Calculated properties

Calculations on rhombohedral Ga6P5As (R3) with GFN1-xTB (tight binding) yield a bulk modulus B0 of 67 GPa.
With PET-OMAD-S (machine-learned potential), we obtain for CdZn3S4 (P3m1) (-1% biaxial strain in the (0001) plane) a volume of 20 Å^3/atom.
Calculations on Cs2KGaF6 (Fm-3m) with PBE yield a Hill-averaged shear modulus GH of 16.73 GPa, a Hill-averaged Young's modulus of 43.05 GPa, an elastic stiffness c11 of 62.45 GPa, an elastic stiffness c12 of 19.12 GPa and an elastic stiffness c44 of 14.07 GPa.
Calculations on Sn3GeO8 (C2/m) with LDA yield a directionally averaged hole effective mass (harmonic mean) of 1.572 m_0.
With PBE, we obtain for a two-dimensional (2D) nanosheet of Al2NCl an ionization potential (IP) of 5.4 eV.
With PET-MAD-S 1.6 (machine-learned potential), we obtain for cubic TaAg3 (Pm-3m) (remark: without LO-TO splitting) a highest phonon wavenumber at q = 0 (without LO–TO splitting) of 157 1/cm.
With optB86b-vdW, we obtain for tetragonal AuGa3 (I4/mmm) a near-Fermi-level density of states (DOS, window half-width ≈ 0.2 eV) of 0.387 states/eV per atom and an average Fermi velocity of 12.51 10⁵ m/s.
Calculations on tetragonal Sr2Mg9Gd2Au7 (P-4m2) with PBE+U yield a volume of 24 Å^3/atom.
With r²SCAN, we obtain for HfSi5N8 (R-3m) a volume of 9 Å^3/atom.
With PBE, we obtain for Zr3Ti2N5 (C2/m) (-4.5% biaxial strain in the (100) plane) a near-Fermi-level density of states (DOS, window half-width ≈ 0.2 eV) of 0.367 states/eV per atom, an energy relative to the unstrained structure of 88.27 meV/atom and a mean in-plane stress (negative in compression) of -30.50 GPa.
Calculations on orthorhombic ordered Sn0.25Ge0.5Si0.25O2 (Cmm2) (+2% equibiaxial strain in (001)) with PBE yield a directionally averaged hole effective mass (harmonic mean) of 1.479 m_0, an energy relative to the unstrained structure of 6.991 meV/atom and a mean in-plane stress (negative in compression) of 5.732 GPa.
Calculations on orthorhombic ordered Hf0.5Zr0.5O2 (Pmmn) (-1% [100] uniaxial strain) with LDA yield a lattice parameter a of 3.509 angstrom, a unit-cell edge length b of 3.566 angstrom, a lattice parameter c of 10.20 angstrom, a mass density of 8.685 g cm⁻³, an average nearest-neighbor distance of 2.059 angstrom and a shortest Zr–X distance (X in the first shell) of 2.060 angstrom.
With MEAM (force field), we obtain for tetragonal MnFe6Co (P4/mmm) (under biaxial strain of -1.5% in the (001) plane, other dimensions fixed) an energy relative to the unstrained structure of 6.645 meV/atom and a mean in-plane stress (negative in compression) of -6.273 GPa.
Calculations on monoclinic ordered Hf0.5Zr0.5GeO4 (P2) (-0.5% equibiaxial strain in (100)) with PET-MAD-S 1.6 (machine-learned potential) yield a volume of 12 Å^3/atom.
Calculations on Al2S3 (R3) with LDA yield a directionally averaged hole effective mass (harmonic mean) of 1.357 m_0.
With revPBE, we obtain for YNi2Si2 (I4/mmm) (on the lattice of YPd2Si2) a near-Fermi-level density of states (DOS, window half-width ≈ 0.2 eV) of 0.684 states/eV per atom.